According to r2SCAN+rVV10 shifted to the HSE06 gap, RbBiSnS3 (#11) has a computed onset above band gap of 0.33 eV, an onset of direct absorption at 10 per μm of 2.88 eV, a direct absorption at 589 nm of 0.00 per μm and an efficiency of an ideal solar cell 0.5 μm thick by direct absorption of 14.9 %.